DFT results

[DD-PBE0 on HSE06 geometries] h-BN in P63/mmc, Be on B's site next to a vacancy of N, at the measured lattice, charge +1, spin 1/2, about Cs symmetry (remark: this charge is never the stable one): net unpaired spin on all boron atoms combined = 0.80 electrons, net unpaired spin on all beryllium atoms combined = 0.06 electrons, net unpaired spin on all nitrogen atoms combined = 0.14 electrons
[PBEsol on HSE06 geometries] hafnon (hafnium(IV) silicate), N substituting for O next to B substituting for Si, spin-1/2 center with charge +3 and roughly C1 symmetry: net unpaired spin on all boron atoms combined = 0.00 electrons, net unpaired spin on all hafnium atoms combined = 0.04 electrons, net unpaired spin on all nitrogen atoms combined = 0.67 electrons, net unpaired spin on all oxygen atoms combined = 0.28 electrons, net unpaired spin on all silicon atoms combined = 0.00 electrons
[r2SCAN on HSE06 geometries] magnesium monoxide, Na substituting for Mg next to B substituting for Mg, -1 charge state, S = 1/2, symmetry close to Cs: net unpaired spin on all boron atoms combined = 0.64 electrons, net unpaired spin on all magnesium atoms combined = 0.07 electrons, net unpaired spin on all sodium atoms combined = 0.01 electrons, net unpaired spin on all oxygen atoms combined = 0.29 electrons
[HSE06] 3C-carborundum, B substituting for Si next to B substituting for C, 3C stacking, Q = +1 e, electron spin 1/2, symmetry ≈ Cs (remark: probably depends on the cell's size): net unpaired spin on all boron atoms combined = 0.28 electrons, net unpaired spin on all carbon atoms combined = 0.56 electrons, net unpaired spin on all silicon atoms combined = 0.16 electrons